| crystal | case | functional | remark | ΔSBH_n (top interface, relative to unmodified) [eV] |
|---|---|---|---|---|
| a shorted capacitor of wurtzite Al0.67Sc0.33N (0001) between Pt(111) electrodes | 8 cation planes thick, ordered alloy with zigzag chains of the rarer cation, fcc Pt strained to fit the film, abrupt single-domain model, with Al in place of the metal of the electrode's first plane at its top interface, polarized toward the top interface | TASK on r²SCAN+rVV10 geometries | not checked against measurements; an electrode reconstructed | -0.96 |